Calculated properties

Task: estimate the r²SCAN+D3(BJ)-ATM result for a Hg substitutional on Cd (site 7 of 7) in rhombohedral Cd7Se5Te2 [R3m, rhombohedral] (1 in 21).
Answer: substitution energy 0.95 eV

Task: estimate the LDA result for a La substitutional on Lu in fergusonite lutetium niobate (1 in 4) (remark: doubtful: it includes the strain energy of another functional's geometry).
Answer: substitution energy 0.40 eV

Task: estimate the SCAN result for Ir substituting for Hf in AlB2-type HfB2 [P6/mmm] (1 in 8) (remark: doubtful: it includes the strain energy of another functional's geometry).
Answer: substitution energy 5.19 eV

Q: What does r²SCAN+rVV10 give for an Ag substitutional on Cu in tetragonal Cu4Nb4TaSi4 [I4/m, tetragonal] (1 in 8) (remark: doubtful: it includes the strain energy of another functional's geometry)?
A: The substitution energy is 1.08 eV.

Q: What does r²SCAN give for a Sb substitutional on Si (4-fold site) in orthorhombic AlRh4Ca2Si3 [C222, orthorhombic] (1 in 9)?
A: The substitution energy is 0.40 eV.

Q: What does r²SCAN give for an Al substitutional on Ge (site 2 of 2) in monoclinic SnGe2SiSe8 [P2, monoclinic] (1 in 8)?
A: The substitution energy is -0.63 eV.

Task: estimate the TM result for Co substituting for Sn in rutile SnO2 [P42/mnm] (1 in 8) (remark: doubtful: it includes the strain energy of another functional's geometry).
Answer: substitution energy 3.60 eV

Q: What does r²SCAN give for a La substitutional on Ca in monoclinic TaCaSr2O6 [P21/c, monoclinic] (1 in 4)?
A: The substitution energy is -3.39 eV.

Task: estimate the AM05 result for a Ba substitutional on Rb in tetragonal Mg2NaRbP2 [P4mm, tetragonal] (1 in 8) (remark: doubtful: it includes the strain energy of another functional's geometry).
Answer: substitution energy -0.24 eV

Q: What does vdW-DF-C09 give for a Nb substitutional on Bi in rhombohedral GeBi2Te4 [R-3m, rhombohedral] (1 in 8) (remark: doubtful: it includes the strain energy of another functional's geometry)?
A: The substitution energy is 0.91 eV.

Task: estimate the PET-OMat-S (machine-learned potential) result for a Sb substitutional on Te (site 1 of 4) in monoclinic ZrSeTe [Cm, monoclinic] (1 in 12) (remark: doubtful: it includes the strain energy of another functional's geometry).
Answer: substitution energy 1.45 eV

Task: estimate the vdW-DF-C09 result for Mg substituting for Ca (site 1 of 2) in NaCa2AgBr6 [R3] (1 in 6) (remark: doubtful: it includes the strain energy of another functional's geometry).
Answer: substitution energy 1.89 eV

Q: What does vdW-DF-C09 give for a Ga substitutional on Al in monoclinic AlNiLa [P21/c, monoclinic] (1 in 8) (remark: doubtful: it includes the strain energy of another functional's geometry)?
A: The substitution energy is -0.24 eV.

Task: estimate the HSE06 result for a Fe substitutional on Pd in B2 AlPd (1 in 16) (remark: doubtful).
Answer: substitution energy 1.77 eV

Q: What does BEEF-vdW give for an In substitutional on Al (next to 12 Ti) in monoclinic Al3Ti8 [C2/m, monoclinic] (1 in 9) (remark: doubtful: it includes the strain energy of another functional's geometry)?
A: The substitution energy is 0.65 eV.

Task: estimate the r²SCAN result for a Se substitutional on Cl in orthorhombic LiH2OCl [Pmma, orthorhombic] (1 in 8).
Answer: substitution energy 3.25 eV

Q: What does HSE06 give for a Ge substitutional on Si in tetragonal Ag2BeSiS4 [I-4, tetragonal] (1 in 5) (remark: doubtful: it includes the strain energy of another functional's geometry)?
A: The substitution energy is 1.00 eV.

Task: estimate the r²SCAN+rVV10 result for Ni substituting for Al in LiCd2AlSe4 [I-4] (1 in 5).
Answer: substitution energy 3.13 eV

Task: estimate the MACE-MPA-0 (machine-learned potential) result for an O substitutional on N (site 2 of 4) in orthorhombic Al2Ga3InN6 [Pmm2, orthorhombic] (1 in 12).
Answer: substitution energy -2.30 eV

Task: estimate the PBEsol result for P substituting for Se (site 1 of 3) in Cd7ZnS5Se3 [P3m1] (1 in 9).
Answer: substitution energy 1.85 eV

Q: What does MACE-MPA-0 (machine-learned potential) give for substitutional Ni (14-fold site) in omega-phase titanium (1 in 36)?
A: The substitution energy is 0.24 eV.

Q: What does PET-OMat-S+D3(BJ) (machine-learned potential) give for a Hg substitutional on Zn in triclinic barium zinc pyrophosphate (BaZnP2O7) [P-1, triclinic] (1 in 4) (remark: doubtful: the cell isn't fully relaxed)?
A: The substitution energy is 2.61 eV.

Q: What does optB88-vdW give for a Cd substitutional on Al in cubic Al2V3C [P4132, cubic] (1 in 8) (remark: doubtful: it includes the strain energy of another functional's geometry)?
A: The substitution energy is 1.45 eV.

Task: estimate the PET-OMAD-S (machine-learned potential) result for an In substitutional on Zn (site 2 of 5) in orthorhombic Zn7AuY2 [C222, orthorhombic] (1 in 21).
Answer: substitution energy -0.03 eV

Task: estimate the PBEsol result for a Ga substitutional on Au (4-fold site) in orthorhombic Al4Au3IrLa2 [C222, orthorhombic] (1 in 9).
Answer: substitution energy 0.40 eV

Task: estimate the r²SCAN+SOC result for an Au substitutional on In in cubic InTi3 [Pm-3m, cubic] (1 in 8).
Answer: substitution energy -0.52 eV

Task: estimate the HSE06 result for a Ge substitutional on Ga (12-fold site) in hexagonal Ga6Cu4Y [P-6m2, hexagonal] (1 in 18).
Answer: substitution energy 0.58 eV

Q: What does PET-OMat-S (machine-learned potential) give for Cd substituting for Ir in Ba2IrO4 [I4/mmm] (1 in 5)?
A: The substitution energy is -1.55 eV.

Task: estimate the r²SCAN+D3(BJ) result for a Nb substitutional on Ta in monoclinic tantalum tetrachloride (TaCl4) [C2/m, monoclinic] (1 in 12).
Answer: substitution energy 0.05 eV

Q: What does HSE06 give for a K substitutional on Sr in trigonal PtSr3 [P312, trigonal] (1 in 18)?
A: The substitution energy is 0.94 eV.

Q: What does PBEsol give for a W substitutional on Zr (site 2 of 2) in monoclinic Zr3Hf4N8 [C2/m, monoclinic] (1 in 6)?
A: The substitution energy is 3.58 eV.

Task: estimate the r²SCAN result for a B substitutional on C (site 2 of 2) in monoclinic Al3Ti2Hf4C3 [C2/c, monoclinic] (1 in 6).
Answer: substitution energy 1.45 eV